- SnSi4C3Ge2 (P3m1): DFT (PBE) density of states within about 0.4 eV of the Fermi energy 0.142 states/eV per atom
- Fe2Co3MnNi2 (Pmmm): DFT (PBEsol) density of states within about 0.4 eV of the Fermi energy 1.164 states/eV per atom, spin polarization around the Fermi energy -8.10 %, maximum atom-resolved spin moment 2.761 μ_B
- MoN (P63/mmc): RPBE density of states within about 0.4 eV of the Fermi energy 0.444 states/eV per atom
- GeSi3C3Sn (P3m1), neutral Ge vacancy, 32-atom cell: GFN1-xTB (tight binding) density of states within about 0.4 eV of the Fermi energy 0.127 states/eV per atom